Computed values

Crystal & Case & Method & Remark & E_m(Bi_Cu–V_Cu) along [-101] [eV] & E_m(Bi_Cu–V_Cu) along [1-21] [eV] \\
\hline
Bi hopping along the Cu/TiN coincidence interface (Cu(111) ∥ TiN(111), N-terminated) & commensurate 4:3 interface supercell, rotated 30°, TiN strained -2.4%/-2.4% & PBEsol & the same calculation in r2SCAN missed its lab check; an idealized interface & 1.25 & 1.25 \\